DFT results

formula & space group & system & functional & remark & result \\
\hline
high quartz (SiO2) & - & - & PBE & doubtful: it includes the strain energy of another functional's geometry & relative total energy (Cc phase taken as zero) 6.16 meV per atom \\
WMoN2 & P3m1, trigonal & -1.5% biaxial strain in the (10-10) plane & LDA & - & density of states within about 0.2 eV of the Fermi energy 0.334 states/eV per atom \\